DFT results

[RPBE on r²SCAN geometries] Si at an W site in a-W2N, average over sites (remark: not checked against measurements; a learned potential made the glass; some hops differ from the host atom's; sites were chosen for an easy hop of the host's atom): binding energy of the solute–V_W pair at neighbouring sites (positive = bound) = -0.20 eV
[r2SCAN] Ti on W's site in amorphous Ta40W35Si25, mean over sites (remark: not checked against measurements; a learned potential made the glass; only 1 site gave a value; sites were chosen for an easy hop of the host's atom): binding energy of the solute–V_W pair at neighbouring sites (positive = bound) = -0.14 eV, migration barrier into a neighboring W vacancy = 2.08 eV, excess activation energy of vacancy-mediated hopping over W's own (hop barrier difference less vacancy binding) = -0.55 eV